First-principles data

A neutral Sr-on-Bi antisite in SrBi2O6 (P-31m) (27-atom cell, from the pure elements) was studied in GGA-PBEsol, where its formation energy E_f equals 2.40 eV. Within vdW-DF-cx, Pd substituting for Cu in AuCu2InSn4 (P-3m1) (1 in 8) is found to have a density of states within about 0.4 eV of the Fermi energy of 0.415 states/eV per atom.